Simulation summary

- Cd4OF6 (P42/nmc): r2SCAN (on a learned potential's structures, which DFT didn't relax again where its forces were small, with any size correction from that potential's own relaxations) migration barrier E_m for 3D F diffusion by the vacancy mechanism 0.30 eV